formula, symmetry, case, method, result
Ba4Sb2Te, No. 122, -, r2SCAN+rVV10, B_0 31 GPa
Mg2RhBeB5, Pbam, (101) surface, r2SCAN, surface energy σ 1.76 J/m^2
CrMo2O6, No. 136, -, r2SCAN+U, largest atomic magnetic moment 2.45 μ_B; μ_0M 0.71 T; energy by which FM order is favored over the best competing order 31 meV per magnetic atom
Ti3Ta13Hg4, No. 25, (001) facet, RPBE, energy of hydrogen adsorption with the revised Perdew–Burke–Ernzerhof (RPBE) functional 0.13 eV